Computed values

[RPBE//r²SCAN+rVV10] Co(0001) with a terrace Br density of 4.8 per nm², etch step *CoBr + *Br → CoBr2(g) (the Co is an adatom, and takes Br from the terrace), 0.84 nm² surface cell (remark: not checked against measurements; the product is barely a minimum): ΔE to the adsorbed final state, prior to desorption = 0.06 eV
[DFT-r2SCAN] ZrO₂ in the polar orthorhombic Pca2_1 phase, (111) film, +1% biaxial strain, single domain, axis 1 = long axis, axis 3 ∥ P (fluorite reference) (remark: not checked against measurements): elastic constant C44 = 83 GPa, elastic constant C55 = 75 GPa, elastic constant C66 = 113 GPa